When Nᵢ in ordered Ga₀.₂₅Al₀.₇₅P (No. 215) (ordered alloy) is calculated with r2SCAN with HSE06 band edges (remark: a lower state may be missing; such peaks were too low in GaN), the peak emission energy E_em for hole capture at charge -1 (if radiative) is 1.02 eV. We ran r2SCAN+rVV10 with HSE06 band edges on Rh_{As} in α-As₂Se₃ (4e Wyckoff site, 3 Se neighbours, mean distance 2.42 Å) (remark: such peaks were too low in GaN) and found that its peak emission energy E_em for hole capture at charge -1 (if radiative) is 1.17 eV. When interstitial Li in HfZrO4 (Cmmm) is calculated with r2SCAN with HSE06 band edges + a polaron self-interaction correction (remark: the carriers may be the host's own; a lower state may be missing; such peaks were too low in GaN), the peak emission energy E_em for hole capture at charge 0 (if radiative) is 3.90 eV.